Computed values

Calculations on a neutral Al-on-P antisite (next to 1 Al and 3 In) in In2GaAlP4 (P3m1) (32-atom cell, from the pure elements) with PET-OMat-S (machine-learned potential) yield a formation energy of 2.76 eV.

With PET-OMat-S (machine-learned potential), we obtain for ordered PdSe0.75S1.25 (R3, #146) a volume of 18.7 Å³ per atom.

With PET-OMat-S (machine-learned potential), we obtain for a Tl atom occupying an In lattice site (site 2 of 2) in ordered K0.25Na0.75In0.5Al0.5 (P-4m2, #115) (substituted fraction x = 1/8) a substitution energy of 0.09 eV.

Calculations on Bi substituting for Te in InGaSeTe (P-6m2) (1 in 8) with DFT-LDA (remark: doubtful: the moment doesn't fit the electron count, so bands are partly filled on this k-mesh) yield a net spin moment of the cell of 0.562 μB and a largest spin moment on one atom of 0.105 μB.